Simulation summary

According to r2SCAN, MgCdZnHgSe4 in Pm (2 + 2 superlattice) has an energy of formation of -0.81 eV/atom.
According to LDA, A15 PtMo3 (remark: doubtful: it includes the strain energy of another functional's geometry) has an energy of formation of -0.12 eV/atom.
At the PET-OMat-S (machine-learned potential) level, MoVC2 in P3m1 (superlattice, 4/4 stacking) shows an energy of formation of -0.19 eV/atom.
At the r2SCAN+D4 level, GaAu3Se4 in I-42m shows an energy of formation of -0.11 eV/atom.
At the PBEsol level, ZnMgSrBaN in Pmmm (superlattice, 3/3 stacking) shows an energy of formation of -0.31 eV/atom.
According to PBEsol, Co3Mo2Nb in P-6m2 has an energy of formation of 0.19 eV/atom.
According to r2SCAN, GaRhMo6 in Pm-3 has an energy of formation of -0.08 eV/atom.
At the r2SCAN level, MgAgCaSr in P-1 (superlattice, 2/2 stacking) shows an energy of formation of -0.14 eV/atom.